Calculated properties

When Hf_Y in orthorhombic MgY₂Rh₄P₃ (magnesium yttrium rhodium phosphide) (C222, #21) (1/6 substitution) is calculated with r²SCAN, the average DOS within approximately ±0.4 eV of the Fermi level is 0.417 states/eV per atom.
We ran optB88-vdW on P substituting for Te (site 1 of 2) in NbMo3Se6Te2 (P3m1) (1 in 8) and found that its average DOS within approximately ±0.4 eV of the Fermi level is 0.384 states/eV per atom.
We ran r²SCAN+SOC on neutral Nᵢ in monoclinic C₃N₄Zr₇ (C2/m, #12) (42-atom supercell) and found that its average DOS within approximately ±0.4 eV of the Fermi level is 0.248 states/eV per atom.
When tetragonal BaRh₂P₂ (barium rhodium phosphide) (I4/mmm, #139) is calculated with rev-vdW-DF2, the average DOS within approximately ±0.4 eV of the Fermi level is 0.683 states/eV per atom.
When hP12-WB2 (P63/mmc) is calculated with r²SCAN+rVV10, the average DOS within approximately ±0.4 eV of the Fermi level is 0.262 states/eV per atom.
We ran AM05 on neutral Y_Ir in cubic intermetallic SrYIr₄ (F4̄3m, #216) (24-atom supercell) and found that its average DOS within approximately ±0.4 eV of the Fermi level is 0.734 states/eV per atom.
When Ge_C (site 3 of 5) in rhombohedral C₅Si₂TiW₂ (R3m, #160) (1/20 substitution) is calculated with r²SCAN+D3(BJ)-ATM+SOC, the average DOS within approximately ±0.4 eV of the Fermi level is 0.366 states/eV per atom.
When neutral Vac_Ni in cubic Mo₃Ni₂N (molybdenum nickel nitride) (P4₁32, #213) (24-atom supercell) is calculated with r²SCAN (remark: doubtful: the average over energy may be far from the value at the Fermi level itself, and can even change the other way), the average DOS within approximately ±0.4 eV of the Fermi level is 0.637 states/eV per atom.